DD-PBE0 on HSE06 geometries predicts that B incorporated on the C sublattice adjacent to P incorporated on the Si sublattice in 4H-silicon carbide (4H polytype, charge +1, spin 1/2, on the quasi-cubic site of C and the quasi-cubic site of Si, about C1 symmetry, nucleus: C with 4 Si at 1.87 to 1.89 Å, 3.14 Å from the atom with the most spin) has a ¹³C isotropic hyperfine parameter a_iso of 1.90 MHz, a b(¹³C) (where A∥ = a + 2b) of 3.00 MHz and an atomic spin population (Voronoi partitioning) of 0.025 electrons.

HSE06 gives an Al substitutional adjacent to a Be substitutional in diamond (carbon) (charge 0, spin 1/2, about Cs symmetry, nucleus: C with 4 C at 1.53 to 1.55 Å, 2.41 Å from the atom with the most spin) a ¹³C isotropic hyperfine parameter a_iso of 16.5 MHz, a b(¹³C) (where A∥ = a + 2b) of 4.36 MHz, an atomic spin population (Voronoi partitioning) of 0.031 electrons, a PAW-sphere s spin population of the atom of 0.003 electrons and a spin-up minus spin-down p occupation in the atom's PAW sphere of 0.022 electrons.